First-principles data

CoMg₃In in P4/mmm
functional: DFT (PBEsol)
remark: doubtful: the cell and its end members may not have kept one structure
mixing enthalpy with respect to Pm3̄m CoIn₄ and Pm3̄m CoMg₄: -67.29 meV/atom

CoMg₂In₂ in P4/mmm
functional: r2SCAN meta-GGA
remark: doubtful: the cell and its end members may not have kept one structure
mixing enthalpy with respect to Pm3̄m CoIn₄ and Pm3̄m CoMg₄: -70.47 meV/atom